Computed values

| Compound | Space group | System | Method | Calculated min. direct gap [eV] | E_strain [meV atom⁻¹] | Mean in-plane stress σ_∥ (positive = tensile) [GPa] |
|---|---|---|---|---|---|---|
| Cd2Hg2ZnSe5 | R3m | +1.2% biaxial strain in the (10-10) plane | HSE | 0.516 | 1.961 | 0.944 |